bare, unpassivated (110) GaAs, Al atom (bonded to 3 C, and to As of the surface) of intact adsorbed AlEt3, surface concentration Γ = 0.74 nm⁻² by HSE06 ΔSCF on r²SCAN+rVV10 geometries (remark: not checked against measurements; partly dissociated, with a bond stretched by over 18%) → aluminum 2p3/2 binding energy minus that of aluminum bonded to 3 carbon atoms in gaseous AlEt3 -0.80 eV
rhombohedral perovskite LaAlO3, Li incorporated on the La sublattice, μi = μi(pure element) for every species by rev-vdW-DF2 with HSE06 band edges (remark: not checked against measurements) → formation energy for EF in the middle of the band gap 5.03 eV, energetically most favorable charge state, Fermi level halfway between VBM and CBM -2 e
reactant complex of the gas-phase reaction Ru(C2H5)Cp(CO)2 + Si(OH)3(Si(OH)3) → Ru(Si(OH)3)Cp(CO)2 + Si(OH)3(CH2CH3), singlet; second reactant: a molecular model of an oxygen vacancy, which is an Si-Si bond; surface modeled: silica by PW6B95-D3(BJ)//ωB97X-D3(BJ) (remark: not checked against measurements) → enthalpy relative to the separated reactants at 298 K -27.7 kJ/mol
TaCl5 on the unhydroxylated clean wz-ZnO(10-10) surface, non-dissociative adsorption, θ = 0.75 nm⁻² by ωB97M-V//r²SCAN+rVV10 (remark: not checked against measurements; at best metastable, as a reacted form is lower in r2SCAN+rVV10; a bond of the surface opens) → Ead (negative values indicate attraction to the surface) -4.20 eV
Ni2Al3 [P-3m1], Co on Ni's site, rich limits set by the pure elements or spontaneous vacancies, ignoring other compounds by r2SCAN (remark: not checked against measurements) → dissolution energy of Co from bulk Co (Ni-rich) 0.58 eV, dissolution energy of Co from bulk Co (Al-rich) -1.02 eV
AlN (P63mc) with Te on 2.78% of the N sites (1.3×10²¹ cm⁻³), periodic array of neutral dopants, at the undoped r2SCAN lattice, site symmetry m, no spin-orbit coupling by r2SCAN (remark: not checked against measurements; the valence band edge is ill-defined) → calculated Ē_IB,maj − E_VBM of the lowest in-gap impurity band 0.55 eV, calculated minimum energy of the lowest spin-majority impurity band in the band gap, measured from the valence band maximum 0.16 eV, calculated maximum energy of the lowest majority-spin defect band in the gap above the valence band edge 1.00 eV, occupied fraction of the lowest majority-spin defect band in the energy gap 100 %, tellurium share of the lowest majority-spin impurity-derived band in the band gap 41 %, Te neighbor projection of the lowest majority-spin in-gap impurity band 7 %
GaN, Zn incorporated on the Ga sublattice neighboring Cd incorporated on the Ga sublattice, charge 0, spin 1, about C1 symmetry, nucleus: Ga with 4 N at 1.90 to 1.95 Å, 3.36 Å from the atom with the most spin by PBEsol on HSE06 geometries → nuclear quadrupole coupling constant (NQCC) of gallium-69 11.7 MHz, spin density integrated over the atom's Voronoi cell 0.001 electrons
HBr attack on a MoO2(OH)-OMoO2OH cluster representing MoO3 with Mo–O bond rupture in aqueous medium, 3 additional explicit water molecules, 1 M preassociated etchant, incoming ligand binds to the metal first by LC-ωPBE-D3(BJ)/SMD//B3LYP-D4 (remark: this method missed its lab check; the vibrations don't confirm a saddle; the metal has fewer neighbors than in many solids, so may react far more easily than its film; the metal may hold too few waters; ωB97M-V's barriers on metals are below measured ones; forms with a further bridge, which can be much lower, were left out) → log10 of the pseudo-first-order Eyring rate constant per bond in s⁻¹ at 25 °C and 1 mol/L preassociated etchant 4.6
formation of 2 H* from surface-bound H2 on the (211) facet of Ir with an adlayer of 2.2 acetylacetonate ligands per nm², 1.82 nm² cell, acac: acetylacetonate by RPBE//rev-vdW-DF2 (remark: it may split as it lands; the saddle is mainly another motion than the bond's breaking) → activation energy from the adsorbed reactant 0.36 eV
cleavage of Ge–O in Ge(GeH3)(OH)2–OGeH3 by HF2⁻ (aq.), native Ge oxide cluster model, 3 additional explicit H₂O, etchant at 1 mol L⁻¹, associative reaction path by B3LYP-D4/C-PCM (remark: this method missed its lab check) → Gibbs free energy rise ΔG (25 °C, between the two barrier-defining points of ωB97M-V) 47.4 kJ/mol
Mo-substitutional As in freestanding ML 2H-MoS2 by r²SCAN+rVV10 (remark: such values missed their lab check) → (-/2-) charge transition level above the VBM 2.43 eV, (-/2-) charge transition level below the CBM -0.66 eV, Fermi-level position of the -1/-2 charge-state transition, with the vacuum level as zero -3.73 eV
AlN, Zr incorporated on the Al sublattice neighboring C incorporated on the N sublattice, charge 0, atom: Al with 3 N at 1.90 Å and 1 C at 1.92 Å, 1.9 Å from the defect by HSE06 ΔSCF on r²SCAN geometries (remark: such values missed their lab check, which had only other elements) → Al 2p core-level shift (CLS) referenced to the ideal bulk crystal -0.58 eV